First-principles data

Within PBE+D3, AlIn3P3As [Amm2] (remark: doubtful: it includes the strain energy of another functional's geometry) is found to have an alloy formation enthalpy from the Amm2 parent compounds In<sub>4</sub>P<sub>3</sub>As and Al<sub>4</sub>P<sub>3</sub>As of 23.92 meV per atom.